DFT results

Al3Ga3As4P2 [Cm]
functional: PBE
remark: doubtful: it includes the strain energy of another functional's geometry
mixing energy relative to AlGaAs₂ and AlGaP₂ in the Cm structure: 12.79 meV/atom